r2SCAN meta-GGA run on Al in Fm-3m, No. 225, cleavage fracture on a (111) plane decorated with Te_Al substitutional defects, Te coverage 3.63 atoms nm⁻² or 1 per 4 primitive 1×1 cells of the plane, no net cell charge, cut through a 2.30 Å interlayer gap, Te embedded in the bulk before separation (remark: the guests' form in the crystal is probably only metastable; estimated from the stress that remains) finished: length increase ΔL perpendicular to the sheet = 0.37 Å